At the HISS level, interstitial H near the interface of SiO2 on the polar faces of 4H-SiC (4.7 Å into the 4H-SiC from interface 2, the C face, (000-1), of 4H-SiC against SiO2, bonded to 1 C + 1 Si at charge +1, bonded to 3 Si at charge -1) (remark: one site in one model; the same calculation in HSE06 missed its lab check) shows an E(+1/-1) − EV in terms of the 4H-SiC valence band edge of 2.13 eV.